Calculated properties

* orthorhombic HfSi$_{2}$ (010) deposited on cubic MgO (100), lattice match 2: r2SCAN+rVV10 with HSE06 band edges (remark: this method failed a lab check: a barrier's change between two metals on one substrate) Φ$_{Bn}$ 2.25 eV, Φ$_{Bp}$ 4.44 eV
* orthorhombic CrB$_{4}$ (101)/cubic ZnS (100) stack: r2SCAN+rVV10 shortest interfacial contact distance 1.85 angstrom, interface dipole potential step ΔV -1.51 eV
* hexagonal ThIr$_{5}$ (0001) deposited on cubic AlSb (111)B: r2SCAN+rVV10 with HSE06 band edges (remark: this method failed a lab check: a barrier's change between two metals on one substrate) Φ$_{Bn}$ 0.996 eV, Φ$_{Bp}$ 0.559 eV
* tetragonal In (110)/cubic GaN (110) stack: r2SCAN+rVV10 (remark: this method failed a lab check: work of separation) work per unit area to separate the interface into two free surfaces 1.32 J/m2
* orthorhombic LuTc$_{2}$SiC [Cmcm], partner: GaN(10-10): r2SCAN+rVV10 with HSE06's edges n-type Schottky barrier height on GaN(10$\bar{1}$0) (r2SCAN+rVV10 with HSE06 band edges) 1.89 eV, r2SCAN+rVV10 p-type SBH with GaN(10$\bar{1}$0) using band edges from HSE06 1.36 eV
* cubic SrCl$_{2}$ (111)/cubic InP (111)B stack: r2SCAN+rVV10 work per unit area to separate the interface into two free surfaces 0.211 J/m2, shortest interfacial contact distance 2.68 angstrom, interface dipole potential step ΔV -1.11 eV
* P63/mmc Nb2GaC(0001) on P63mc GaN(10-10): r2SCAN+rVV10 shortest interfacial contact distance 2.09 angstrom, interface dipole potential step ΔV 0.389 eV
* AlAs/InAlP (In content 50%) heterojunction, pseudomorphic on GaAs(001): HSE06 with spin–orbit coupling conduction band discontinuity ΔE$_{c}$ (positive if higher in the second layer) 0.00980 eV, valence band discontinuity ΔE$_{v}$ (positive if higher in the first layer) 0.218 eV, calculated band gap of the first layer 1.97 eV, calculated band gap of the second layer 2.20 eV